DFT results

compound & space group & system & method & remark & result \\
\hline
Si(001)-2×1 with all other surface sites capped by Cl & - & band of the symmetric Si-Cl stretch of Cl bonded to Si (mixed with the Si-Si stretch of SiH bonded to two Cl and Si; one mode per cell) at the reacting site after the step SiHCl3(g) → SiHCl2* + Cl* (at the two atoms of one dimer (bare Si and bare Si)), cell area 2.4 nm² & rev-vdW-DF2 & not checked against measurements; the product may have lower forms & IR intensity per cell from the dynamic dipole normal to the surface 29 km/mol \\
TiSi (titanium monosilicide) & No. 62 & (101) surface, FeB-type (b shortest, a longest axis), 15.8 Å slab, 1 × 1 relaxation cell, cut through a 0.38 Å gap between atomic planes, Ti outermost on each side, the Ti atom 1.02 Å deeper than the outermost atom & r2SCAN & r2SCAN probably overstates the clean faces' magnetism & outward relaxation relative to the bulk-terminated position -0.86 angstrom; displacement parallel to the surface from the ideal bulk site 1.73 angstrom; net Bader charge 1.08 e; shortest titanium-silicon distance 2.593 angstrom \\
hydroxylated α-Al$_2$O$_3$(0001) slab bearing 15.3 bridging OH per square nanometer of surface & - & band of the bend of OH bonded to two Al (mixed with the bend of OH bonded to two Al and Ru; the lower in wavenumber of 2 such; one mode per cell) at the reacting site after the step O-H* + RuCp2 → O-Ru(C5H5)* + CpH, cell area 1.4 nm² & r2SCAN+rVV10 & such values missed their lab check in r2SCAN+rVV10; the product may have lower forms; less sure, as it couples to atoms that were held & harmonic vibrational wavenumber ν̃ 592 1/cm \\
water-mediated scission of the Si-Si σ bond in SiH$_3$-SiH$_3$ in the aqueous phase (silicon cluster model) & - & pure water, 4 explicit water molecules added, via the associative pathway & ωB97M-V/SMD//B3LYP-D4 & this method missed its lab check; the change with temperature is unreliable & activation free energy at 80 °C (largest rise from the reactants or any earlier minimum) 135.9 kJ/mol; log10 of the Eyring rate constant per bond (s⁻¹) in pure water at 80 °C -7.2; activation free energy at 160 °C (largest rise from the reactants or any earlier minimum) 148.9 kJ/mol; log10 of the Eyring rate constant per bond (s⁻¹) in pure water at 160 °C -5.0 \\
uncovered (0001) face of ruthenium & - & band of the antisymmetric Ru-C stretch of CH bonded to two C and two Ru (mixed with the antisymmetric Ru-C stretch of CH bonded to two C and Ru; one mode per cell) at the reacting site after the step RuCp2 → C10H9Ru* + H* (RuCp2 dissociates at a C-H bond of a ring), cell area 1.0 nm² & rev-vdW-DF2 & the product may have lower forms & average length of the stretching bonds 2.189 angstrom \\
amorphous InGaO_x (In/Ga = 3/1) & - & In atom (bonded to 5 O; 3.48 Å from the defect) at an O vacancy (charge +2; the missing O was bonded to 2 In and 1 Ga; nearest metals In at 2.3 Å, Ga at 2.3 Å, In at 2.4 Å, Ga at 3.2 Å and In at 3.4 Å) & r2SCAN & not checked against measurements; a learned potential made the glass; includes a lasting rearrangement of the glass; without the cell's charged background, about 0.2 eV higher per unit of positive charge; with the core hole its sign may differ & In 1s binding energy shift without final-state effects, relative to the In average in the defect-free film 0.10 eV; defect-induced initial-state shift in the In 1s binding energy of the same atom 0.04 eV \\
cubic yttria & - & vacancy-nitrogen pair (VY–NO), charge +1, C1 symmetry, local vibrational mode: the highest of 3 found about its light atoms & r2SCAN & the defect has a further local mode, which wasn't calculated & kinetic energy distribution (KED) fraction for the N atom in the defect 0.56; mode kinetic energy fraction on O at 1.36 Å from the defect's N 0.25; mode kinetic energy fraction on O at 1.38 Å from the defect's N 0.19; tilt of the defect N atom's oscillation direction away from ⟨111⟩ 9 deg \\
GaN (gallium nitride) & - & vacancy-manganese pair (VGa–MnGa), charge -3, spin 2, about Cs symmetry, nucleus: Ga with 4 N at 1.85 to 1.99 Å, 3.11 Å from the atom with the most spin, mean of 2 alike & HSE06 & may be spin-contaminated; the isotropic part lacks core polarization & ⁶⁹Ga principal hyperfine coupling constant (smallest in magnitude) 9.93 MHz; ⁶⁹Ga principal hyperfine coupling constant (second largest in magnitude) 10.6 MHz; gallium-69 hyperfine parameter along the principal axis of strongest coupling 12.6 MHz \\